Calculated properties

We ran PBE0+SOC on Fr6H2BrCl3 in #8 and found that its calculated Eg is 4.27 eV.
When SrZnAs in #12 is calculated with HSE06, the calculated Eg is 0.76 eV.
When Hf3PtSe6Te2 in P2/m is calculated with HSE06+D3(BJ), the calculated Eg is 0.00 eV.
When Sr2AlNbO6 in #87 is calculated with mTASK, the calculated Eg is 4.19 eV.
When Ga6N5As in #157 is calculated with r2SCAN0, the calculated Eg is 3.07 eV.
When Sn3S4Se2 in #12 is calculated with HSE12, the calculated Eg is 1.85 eV.
When ScAlN2 in P4/mmm (at 2 GPa) is calculated with HSE06, the calculated Eg is 1.79 eV.
When BaSb in #189 is calculated with PBEsol, the calculated Eg is 0.16 eV.
We ran HSE06 on Ca2SbN3 in #15 and found that its calculated Eg is 2.51 eV.
We ran HSEsol on NaAlVO4 in #82 and found that its calculated Eg is 2.47 eV.
We ran LDA (VWN) on ordered Zr2.5Ti0.5Sn in #139 (+3% shear strain between [001] and [110]) and found that its calculated Eg is 0.00 eV.
Measurements on unstrained ZnS (2H, P63mc) find a band gap of 3.91 eV (2 K, gap at Gamma). When wurtzite ZnS in #186 (+2.25% shear strain between [1-100] and [0001]) is calculated with HISS, the calculated Eg is 3.96 eV.